| Crystal | Symmetry | Case | Method | Remark | Result |
|---|---|---|---|---|---|
| Si2CGe | P3m1 | (11-20)-oriented surface, 5.1 Å slab | DFT-PBE | - | work function φ 4.9 eV |
| tungsten aluminum molybdenum nitride (W3AlMo2N6) | Cm | - | AM05 | - | calculated bandgap energy 0.0 eV |
| CaMgWMoO8 | I-4 | - | RPBE | - | CBM effective mass 2.04 mₑ |
| Mg3ZnF8 | Immm | - | vdW-DF-cx | doubtful | hole effective mass (harmonic mean over directions) 2.145 mₑ |
| barium calcium tungsten oxide (Ba2CaWO6) | I4/m | neutral O vacancy (6-fold site), periodic cell with 30 atoms | DFT-PBEsol | doubtful | cell spin magnetic moment 0.311 μ_B; maximum local spin moment 0.063 μ_B |
| Hg4Te3Se | P-43m | neutral Se-on-Hg antisite, 32-atom cell, from the pure elements | DFT-PBEsol | - | defect formation energy 1.3 eV |
| titanium molybdenum nitride (TiMoN2) | P-6m2 | (11-20)-oriented surface, 7.2 Å slab | PET-OMAD-S (machine-learned potential) | - | surface energy 2.8 J/m^2 |
| iron rhodium germanide (FeRhGe) | P-62m | - | DFT-PBEsol | - | ΔHf -0.2 eV/atom |
| In3Al3AsSb5 | Pmm2 | neutral Sb-on-In antisite (site 3 of 3), 24-atom cell, from the pure elements | MACE-MPA-0 (machine-learned potential) | - | defect formation energy 1.0 eV |
| In4GaSb5 | R3m | (11-20) surface, 4.6 Å film | DFT-PBEsol | - | VBM depth below vacuum 4.8 eV |
| L10 VIr | P4/mmm | neutral B interstitial, under +0.75% of biaxial strain in the (001) plane, 32-atom cell, Ir-rich | DFT-PBEsol | - | defect formation energy 0.1 eV |
| beta-Si3N4 | - | Sb atom occupying a Si lattice site, 1 of 18 replaced | DFT-PBEsol | - | lattice parameter a 7.670 Å; c-axis length 2.957 Å; mean dopant-site bond length (CN = 4) 2.035 Å; relative change in volume per atom 2.802 % |